Computed values

r²SCAN predicts that the (001) surface of Ti4NiPd (P4/mmm) (ending in Pd over Ti and, on the other side, ending in Ti over Ti and Ni) has an averaged surface energy E_surf of 1.95 J m⁻² and a mean tensile surface stress averaged over in-plane directions of 2.1 N/m.
r²SCAN predicts that a (10-11)-oriented surface of Sr6CaZr(BO3)6 (R-3) (outermost layer O, subsurface B and, on the other side, outermost layer Sr, subsurface 2 O) has an averaged surface energy E_surf of 1.01 J m⁻², an energy of filled surface states above the top of the valence band of 0.67 eV and a mean tensile surface stress averaged over in-plane directions of -0.1 N/m.
r²SCAN predicts that a (1 1 0)-oriented surface of CaGa4 (C2/m) (outermost layer Ca, subsurface Ga and, on the other side, outermost layer Ga, subsurface Ga and Ga) has an averaged surface energy E_surf of 0.82 J m⁻² and a mean tensile surface stress averaged over in-plane directions of 1.0 N/m.
r²SCAN gives a (1 1 1)-oriented surface of C15 HfW2 (Fd-3m) (outermost layer W, subsurface Hf and, on the other side, outermost layer Hf, subsurface 3 W) an averaged surface energy E_surf of 3.45 J m⁻² and a mean tensile surface stress averaged over in-plane directions of 1.7 N/m.
r²SCAN+rVV10 gives a (1 0 1)-oriented surface of chalcopyrite CdSnAs2 (outermost layer half a plane of Cd, subsurface As and Cd and, on the other side, outermost layer half a plane of Cd, subsurface As and Sn) an averaged surface energy E_surf of 0.79 J m⁻² and a mean tensile surface stress averaged over in-plane directions of 0.7 N/m.
r²SCAN gives a (1 1 0)-oriented surface of Ag2CdSiSeS3 (Cm) (outermost layer half a plane of Cd, subsurface Se and, on the other side, outermost layer half a plane of Cd, subsurface S) an averaged surface energy E_surf of 0.42 J m⁻² and a mean tensile surface stress averaged over in-plane directions of 0.1 N/m.
r²SCAN predicts that the (10-10) surface of YRh5 (P6/mmm) (ending in Rh over 2 Rh and, on the other side, ending in YRh over Rh) has an averaged surface energy E_surf of 1.92 J m⁻² and a mean tensile surface stress averaged over in-plane directions of 0.4 N/m.
r²SCAN+U gives a (1 0 0)-oriented surface of Ba2NiWO6 (Fm-3m) (outermost layer NiWO4, subsurface O and, on the other side, outermost layer O, subsurface 2 Ba) an averaged surface energy E_surf of 1.25 J m⁻², an energy of filled surface states above the top of the valence band of 1.16 eV and a mean tensile surface stress averaged over in-plane directions of 2.0 N/m.
r²SCAN gives a (1 0 1)-oriented surface of La2Pd2AsPO2 (P4mm) (outermost layer As, subsurface PdO and, on the other side, outermost layer P, subsurface PdO) an averaged surface energy E_surf of 0.87 J m⁻² and a mean tensile surface stress averaged over in-plane directions of 1.3 N/m.
r²SCAN predicts that a (1 1 0)-oriented surface of Y5Pt2Sb (I4/mcm) (outermost layer Y2Sb2, subsurface 2 Y and, on the other side, outermost layer 2 Y, subsurface Pt) has an averaged surface energy E_surf of 1.22 J m⁻² and a mean tensile surface stress averaged over in-plane directions of 1.7 N/m.
r²SCAN gives a (1 1 0)-oriented surface of Cu2SnS3 (Cc) (outermost layer half a plane of Cu, subsurface S, Cu and S and, on the other side, outermost layer half a plane of Cu, subsurface S) an averaged surface energy E_surf of 0.41 J m⁻² and a mean tensile surface stress averaged over in-plane directions of -0.2 N/m.
r²SCAN predicts that a (0001)-oriented surface of Ta6C3N (R3) (outermost layer N, subsurface 3 Ta and, on the other side, outermost layer C, subsurface 3 Ta, C and C) has an averaged surface energy E_surf of 3.23 J m⁻² and a mean tensile surface stress averaged over in-plane directions of -0.5 N/m.